Computed values

crystal; symmetry; functional; bulk resistivity at room temperature [μΩ cm]
Ti2ZnC MAX phase; -; r2SCAN; 28.0
La2Mg4NiCu; Amm2; r2SCAN; 44.0
Sc5Co4Si10; P4/mbm; PBEsol; 71.0
La2Cu2GeSi; P-6m2; r2SCAN; 56.0
Hg2 In2 Sr1; I4/mmm; r2SCAN; 20.0
As1 La5 Te4; I4/mmm; r2SCAN; 33.0
In1 Mg5 Y6; Cmmm; r2SCAN; 48.0
Ca2 In2 N1 Sr2; I41/amd; r2SCAN; 58.0
La8As4PS3; R-3m; r2SCAN; 21.0
C1 Mo1 Ta1; P4/nmm; r2SCAN; 33.0
Ag4 La1 Mg2 Y1; R-3m; r2SCAN; 38.0
C15 dysprosium dialuminide; -; r2SCAN; 38.0